DFT results

[ωB97M-V//ωB97X-D3(BJ)] MoF2Cl⁻ formation by electron attachment to gas-phase MoF2Cl2 with loss of a neutral chlorine atom (remark: not checked against measurements): 0 K thermochemical threshold energy = 1.58 eV